Simulation summary

At the rev-vdW-DF2 level, an ordered monolayer of the thiol C11H22S (R-SH → RS* + H*, R = undec-10-enyl, H* on a surface anion) on bare α-Al2O3(0001) slab (2.56 molecules per nm², 1 per cell) (remark: this kind of calculation missed its lab check; such tilts were far too large) shows a tilt of the tails from the surface normal of 63 degrees.